Compound & Symmetry & measured & Method & Result \\
\hline
SbAs & R-3m & SbAs (stibarsen, R-3m): density 6.307 g/cm³ (calculated from X-ray cell) & r2SCAN+D4 & density ρ 5.80 g/cm³; decomposition energy ΔE_d (compound minus competing phases) 23 meV per atom; total density of states (TDOS) at E_F 0.13 per eV per atom \\
Na2LiVO4 & P-1 & - & r2SCAN meta-GGA & density ρ 2.58 g/cm³; cohesive energy 4.84 eV per atom \\
Ni3ZrO5 & P-1 & - & r2SCAN+U & density ρ 6.17 g/cm³; decomposition energy ΔE_d (compound minus competing phases) 50 meV per atom \\
GeMoSe5 & #2 & - & r2SCAN+rVV10 & density ρ 5.06 g/cm³; decomposition energy ΔE_d (compound minus competing phases) 24 meV per atom; cohesive energy 3.80 eV per atom \\